Computed values

a single Os adatom on Ni(100) by RPBE => closest Ni separation at the diffusion saddle point (lowest-barrier hop) 2.26 Å, height h at the TS of the most favorable hop, above the top atom of the clean surface 1.71 Å, Bader charge at the transition state for the most favourable hop -0.11 e, magnitude of the adatom's Hirshfeld magnetic moment (spin only) at the easiest hop's transition state 2.62 μB